a-In–Ga–Zn–O with cation ratio In:Ga:Zn = 10:1:1, In atom (bonded to 5 O; to 6 O without the defect; 3.32 Å from the defect) at interstitial H (charge -1; as a hydroxyl; nearest metals In at 2.5 Å, In at 2.8 Å, In at 2.8 Å, Ga at 2.8 Å and Zn at 2.9 Å)
functional: r2SCAN meta-GGA
remark: not checked against measurements; a learned potential made the glass; it may ionize in a larger cell; metals trap two of the electrons, and in HSE06 such forms are almost never as stable as charge +1; includes a lasting rearrangement of the glass; without the cell's charged background, about 0.2 eV higher per unit of positive charge; with the core hole its sign may differ
initial-state In 1s binding energy relative to the average for indium in the defect-free film: -0.12 eV
initial-state chemical shift of the In 1s XPS binding energy from the same atom's defect-free value: 0.36 eV

a shorted capacitor of polar (Pca21) Hf0.5Zr0.5O2 (001) between Mo(110) electrodes, 8 cation planes thick, ordered alloy, bcc Mo strained to fit the film, abrupt single-domain model, polarization counted from cubic fluorite, with 1/2 F added for each outermost cation at its top interface, polarized away from the top interface
functional: PBEsol on r2SCAN+rVV10 geometries
remark: not checked against measurements
change in electron barrier height at the top interface relative to the stoichiometric interface: -0.20 eV

amorphous In-Ga-Zn oxide (In:Ga:Zn = 2:1:2), O atom (bonded to 1 In, 1 Ga and 1 Zn; 3.26 Å from the defect) at an O vacancy (charge 0; the missing O was bonded to 1 In, 1 Ga and 2 Zn; nearest metals Zn at 1.5 Å, Ga at 1.7 Å, In at 1.9 Å, Zn at 2.6 Å and Zn at 3.6 Å)
functional: LAK on r2SCAN geometries
remark: such values missed their lab check; a learned potential made the glass
¹⁷O quadrupole coupling constant (C_Q): 3.06 MHz

zinc blende GaN co-doped with 16.7% Zn and 16.7% Hf on the cation sites, stress-free, one quasi-random Ga32Zn8Hf8N48 cell
functional: r2SCAN meta-GGA
remark: the same calculation in HSE06 missed its lab check
calculated bandgap (counting any defect levels): 1.94 eV